Calculated properties

1. ordered RuGa0.5Al0.5 (No. 123): SG4 (remark: without LO-TO splitting) highest Γ-point phonon frequency 329 cm^-1